crystal  space group  method  net magnetization [μB/atom]
Y2ScS3  P63/mmc  r2SCAN  0.00